Calculated properties

According to HSE06@PBE, MoSeTe in R3m has a calculated band gap of 0.9 eV. According to DFT (r2SCAN), the (001) SnTe2 surface in Pa-3 (7.5 Å thick) has a calculated band gap of 0.7 eV. At the DFT (PBE) level, the (11-20) surface of PdGa2Al2Ge in R3m (8.6 Å film) shows a calculated band gap of 0.0 eV. According to HSE06@PBE, a 2D form of ordered Hf0.5Zr0.5O2 in C2/m (1 layer thick) has a calculated band gap of 6.4 eV. At the DFT-LDA level, the (11-20) GaInNAs surface in R3m (3.6 Å thick) shows a calculated band gap of 1.3 eV. At the HSE06@PBE level, Si in C2/m shows a calculated band gap of 0.8 eV. Experimentally, Si (phase not stated) has a band gap of 1.17 eV (indirect, X valley). At the hybrid DFT (HSE06) level, the (001) monoclinic Ag2Te surface (3.8 Å thick) shows a calculated band gap of 0.5 eV. Experiment gives bulk Ag2Te (α, monoclinic, P21/c) a band gap of 0.1 eV. According to PBEsol+D3(BJ), CaZnBiF in P4/nmm (remark: doubtful: the gap is so narrow that the bands may be crossed or inverted) has a calculated band gap of 0.1 eV. According to SCAN, InBN2 in Cm has a calculated band gap of 0.3 eV. According to DFT (PBEsol), the (100) surface of Cd2ZnS2Se in Imm2 (8.1 Å film) has a calculated band gap of 1.7 eV. At the PBEsol0 level, Sc2TaNbO8 in P2 shows a calculated band gap of 6.0 eV. At the PBE0@PBE level, K3NbSe4 in R3c shows a calculated band gap of 3.5 eV. At the hybrid DFT (HSE06) level, In2AsP in P3m1 shows a calculated band gap of 0.7 eV. At the DFT (PBE) level, the (100) CuAuZr2Hf2 surface in C2/m (5.6 Å thick) shows a calculated band gap of 0.0 eV. According to PBEsol0, SnTiSrBaO6 in I-4 has a calculated band gap of 5.5 eV. At the HSE06@PBE level, SnGeSiN4 in Cc shows a calculated band gap of 2.9 eV.